Computed values

## gas-phase reaction RuCp2 + Si(OH)(OSiH3)3 → RuCp(OH) + Si(OSiH3)3(cyclo[CHCHCHCHCH]), second reactant: a molecular model of a lone silanol; surface modeled: silica
r2SCAN-D4//ωB97X-D3(BJ) results
remark: not checked against measurements
ΔH_rxn at 298 K: 340.2 kJ mol⁻¹

## IrO2(110)-supported Co_5 cluster (bare support), lowest-lying isomer found, unreacted with the support
r2SCAN+rVV10 results
remark: this method missed its lab check; may include a change of the surface itself; the thin slab distorts
island binding energy per atom with respect to well-separated adatoms (> 0 if bound): 0.44 eV
adatom detachment energy (one atom, final state an isolated adatom): 0.34 eV
cohesive energy per atom of the adsorbed cluster, including its bonding to the surface, vs. free atoms (positive = bound): 4.47 eV

## the reaction MoCp(CO)2(NO)* → MoCp(CO)(NO)* + CO* on Mo(321) precovered with 10.8 H per nm², 1.67 nm² cell
harmonic transition-state theory on rev-vdW-DF2 results
remark: this method missed its lab check on clean surfaces' barriers; may be too fast, as any rise to the separated fragments isn't counted
log10 of the reactive sticking coefficient at 300 °C, neglecting site blocking by the layer: 0.0

## gaseous BCl2(NHtBu), name: (tert-butylamino)dichloroborane
G0W0@ωB97X-D3(BJ)//ωB97X-D3(BJ) results
binding energy of occupied level 7, counted from the highest, with levels of like energy grouped: 13.3 eV
binding energy of occupied level 8, counted from the highest, with levels of like energy grouped: 13.5 eV
binding energy of occupied level 9, counted from the highest, with levels of like energy grouped: 14.0 eV
binding energy of occupied level 10, counted from the highest, with levels of like energy grouped: 14.2 eV
binding energy of occupied level 11, counted from the highest, with levels of like energy grouped: 14.4 eV
binding energy of occupied level 12, counted from the highest, with levels of like energy grouped: 15.1 eV

## CrO2Cl2 + SiH2Cl2 → CrO2(SiHCl2)Cl + HCl (silylation, gas phase)
ωB97M-V//ωB97X-D3(BJ) results
remark: not checked against measurements; a species has a lower, rearranged form
ΔH_rxn at 298 K: 23.9 kJ mol⁻¹
ΔGr at 1 bar and 100 °C: 27.4 kJ mol⁻¹
ΔGr at 1 bar and 200 °C: 29.2 kJ mol⁻¹
ΔGr at 1 bar and 300 °C: 30.9 kJ mol⁻¹
ΔGr at 1 bar and 400 °C: 32.8 kJ mol⁻¹

## the second transition state in the aqueous cleavage of the Si-O bond of Si(OSiH3)(OH)2-OSiH3 (a cluster model of SiO2) by HF2⁻, no further explicit waters, etchant at 1 mol/L, associative path; at this point: Si-O breaks and H transfer
B3LYP-D4/C-PCM results
Si-O bond distance (bond to the leaving group): 2.175 angstrom
magnitude of the imaginary wavenumber: 147 1/cm

## sinoite (Si2N2O), Bi_Si center, charge 0, spin 1/2, about C1 symmetry, nucleus: O with 1 Si at 1.63 Å and 1 Bi at 2.10 Å, with the most spin
HSE results
¹⁷O A_iso: -88.0 MHz
anisotropic ¹⁷O hyperfine coupling constant b (A∥ = a + 2b): -52.6 MHz
net spin within the atom's Voronoi cell: 0.294 electrons
s-projected spin magnetization within the atom's PAW sphere: 0.012 electrons
integrated p spin density inside the atomic PAW sphere: 0.266 electrons

## bare θ-TaN(0001), ending in Ta, N atom (in C2H6N; bonded to 2 C, and to 3 Ta of the surface) of reacted SiMe2(NMe2)2 (split into C4H12NSi (on Ta) and C2H6N (on Ta)), coverage 1.12 per nm²
r2SCAN ΔSCF on r2SCAN+rVV10 geometries results
remark: its lab check passed, but had no case like this; the surface is metastable, as it has a lower form; other products may be lower
N 1s core-level binding energy relative to EF (calibrated against one experimental peak): 399.37 eV
binding energy offset of the nitrogen 1s photoemission peak from the substrate's own peak: 1.47 eV
N 1s CLS in the initial-state approximation, relative to the substrate peak: 1.22 eV
screening component of the substrate-referenced nitrogen 1s binding-energy shift: 0.25 eV

## free-standing β-Ga2O3 (100) slab (C2/m phase) with 6 cation layers, surface-doped with 1 In for Ga per 35 Å² cell (outermost cation layer), 2×1, clean, cell for indices 12.2 × 3.0 × 5.8 Å
PBEsol on r2SCAN+rVV10 geometries results
remark: not checked against measurements
solution energy (taking up bixbyite In2O3 and giving off β-Ga2O3): -0.031 eV per In
vacuum-level offset of the doped film minus that of the undoped film (dopant-side face relative to the opposite face): -0.26 eV

## gaseous Te(NH2), name: amidotellurium
binary-encounter-Bethe (BEB) theory on G0W0 levels//ωB97X-D3(BJ) results
remark: not checked against measurements
total electron ionization cross section at 70 eV: 8.57 Å²
total electron ionization cross section at 100 eV: 7.91 Å²
total electron ionization cross section at 200 eV: 5.85 Å²
total electron ionization cross section at 500 eV: 3.26 Å²
total electron ionization cross section at 1000 eV: 1.94 Å²

## amorphous In-Zn oxide (In:Zn = 5:1), In atom (with a share of the trapped electrons; neighbours O at 2.15, 2.31 and 2.47 Å; nearest metal In at 2.91 Å; 2.2 Å from the defect) at an O vacancy holding one H (charge -1; as H on metal; the missing O was bonded to 4 In; nearest metals In at 2.0 Å, In at 2.2 Å, In at 2.3 Å, In at 2.4 Å and Zn at 3.3 Å)
r²SCAN results
remark: not checked against measurements; a learned potential made the glass; it may ionize in a larger cell; metals trap two of the electrons, and in HSE06 such forms are almost never as stable as charge +1; without the cell's charged background, about 0.2 eV higher per unit of positive charge; with the core hole its sign may differ
initial-state contribution to the In 1s binding energy shift from the average over In atoms in the defect-free film: 0.54 eV
initial-state contribution to the In 1s binding energy shift, referenced to the same atom with no defect present: 0.38 eV

## Zr(CH3)Br3* + H* → ZrBr3* + CH4* on Al-terminated D0₂₃-ZrAl3(110)
harmonic transition-state theory on r2SCAN+rVV10//rev-vdW-DF2 results
remark: the same calculation in rev-vdW-DF2 missed its lab check on barriers
log10 of the forward rate constant in s⁻¹ at 200 °C, per site at unit coverages: 2.0
log10 of the forward rate constant in s⁻¹ at 300 °C, per site at unit coverages: 4.0
log10 of the forward rate constant in s⁻¹ at 400 °C, per site at unit coverages: 5.4
log10(k_rev/s⁻¹) at 300 °C, per site at unit coverages: 5.4